Task: estimate the r2SCAN+rVV10 result for Nb3SeI3Cl4 (P3m1).
Answer: formation energy per atom -1.21 eV per atom